DFT results

Within transition-state theory on r²SCAN+rVV10, the reaction Si2H6(g) + H* → SiH3* + SiH4(g) (exchange with a surface group; the molecule's Si atom gives one of its own H atoms to the leaving group, and takes the surface's) at a surface Ge atom next to Si on H-covered Si(001)-2×1 (2.36 nm² cell) (remark: not checked against measurements; a higher saddle may lie on the way) is found to have a log₁₀ of the rate of crossing the barrier from the gas, per free site, in s⁻¹, at p = 1 Torr and T = 400 °C of -9.0, a log₁₀ of the rate of crossing the barrier from the gas, per free site, in s⁻¹, at p = 1 Torr and T = 600 °C of -6.2, a log₁₀ of the rate of crossing the barrier from the gas, per free site, in s⁻¹, at p = 1 Torr and T = 800 °C of -4.4, a log₁₀ of the rate of crossing the barrier from the gas, per free site, in s⁻¹, at p = 1 Torr and T = 1000 °C of -3.1, a log k (base 10, s⁻¹) referenced to the adsorbed state, T = 400 °C of -0.7 and a log k (base 10, s⁻¹) referenced to the adsorbed state, T = 600 °C of 2.5.
Within transition-state theory on RPBE//r²SCAN+rVV10, the etch step (*Ge)(*Si)SiCl2 + Cl2(g) → (*Si)SiCl3 + *GeCl (Cl2 breaking the Si-Ge back bond; once the site has reacted with 1 Cl2; Ge in place of one of the site's Si neighbours) on Si(100)(2×1)-Cl, one Cl atop each dimer atom (1.18 nm² cell) (remark: r2SCAN+rVV10 missed its lab check on barriers; a lower path may exist; includes the strain of a crowded layer) is found to have a log10 of the rate per vacant site in s⁻¹ for barrier crossing from the gas phase, 1 Torr and 25 °C of -20.1, a log10 of the rate per vacant site in s⁻¹ for barrier crossing from the gas phase, 1 Torr and 250 °C of -10.4 and a log10 of the rate per vacant site in s⁻¹ for barrier crossing from the gas phase, 1 Torr and 600 °C of -5.1.